Simulation summary

Task: estimate the r²SCAN + spin-orbit coupling + Boltzmann transport with a constant mean free path result for NbPtSi (Pnma) (structure optimized with r2SCAN, axes chosen so that c > a > b) (remark: not checked against measurements).
Answer: transverse orbital magnetoresistance Δρ/ρ (averaged over three axes, with field times mean free path at 100 T nm) 3.6 %, transverse orbital magnetoresistance Δρ/ρ (averaged over three axes, with field times mean free path at 1000 T nm) 86 %, longitudinal orbital magnetoresistance Δρ/ρ (averaged over three axes, with field times mean free path at 100 T nm) 1.4 % and longitudinal orbital magnetoresistance Δρ/ρ (averaged over three axes, with field times mean free path at 1000 T nm) 24 %

Q: What does transition-state theory on rev-vdW-DF2//r²SCAN+rVV10 give for HfCl4 adsorbed on a full inhibitor layer of acetic acid (bound by AcOH → C2H3O2* + H*; 3.2 per nm²), less one molecule per cell, on pristine C54-TiSi2(001) (lateral cell area: 1.57 nm²) (remark: not checked against measurements; the slab has a lower form; with estimated vibrations)?
A: The Arrhenius activation energy of molecular desorption (250 °C) is 2.07 eV, the log10 of the rate constant of molecular desorption in s⁻¹ (150 °C) is -7.1, the log10 of the rate constant of molecular desorption in s⁻¹ (250 °C) is -2.3 and the log10 of the rate constant of molecular desorption in s⁻¹ (350 °C) is 0.9.

Task: estimate the a collision-limit estimate on ωB97M-V//PBE0-D3(BJ) result for the gas-phase reaction WO2H2 → WO2H + H (remark: not checked against measurements).
Answer: log10 of an upper bound on the high-pressure rate constant in s⁻¹ (200 °C) -20.1, log10 of an upper bound on the high-pressure rate constant in s⁻¹ (300 °C) -13.6 and log10 of an upper bound on the high-pressure rate constant in s⁻¹ (400 °C) -9.0

Q: What does ωB97X-D3(BJ) give for the gas-phase oxidative addition MoHCp(CO)2 + NH3 → MoH2(NH2)Cp(CO)2 (remark: a species has a lower, rearranged form)?
A: The Hirshfeld charge on the Mo in the product is 0.40 e.